r2SCAN+rVV10 predicts that the reaction Ga(CH3)3(g) → Ga(CH3)2* + CH3* (dissociative adsorption; Ga(CH3)2 goes to the N atom and CH3 to the Ga atom) at two bonded surface atoms (bare Ga and bare N) on clean GaN(10-10), with one Sc atom in the nearest like top site that isn't bonded to the site (1.32 nm² cell) has a transition-state interatomic distance of the Ga–N bond made in the reaction of 2.01 Å, a transition-state interatomic distance of the C–Ga bond made in the reaction of 2.68 Å, a R(Ga-C) in the transition-state geometry, bond broken of 2.20 Å and a lower limit of the transition-state imaginary frequency of 80 cm-1.